Task: estimate the r²SCAN result for monoclinic Ag₂Fe₂TeS₃ in C2 (remark: not the ground state; doubtful).
Answer: avg. NN distance at the Fe site (4 neighbors) 2.194 Å